formula	space group	case	theory	remark	electron affinity (EA) [eV]
monoclinic BiSb₃Te₆	Cm, monoclinic	two-dimensional structure, 3 layers	DFT-r2SCAN	doubtful	4.25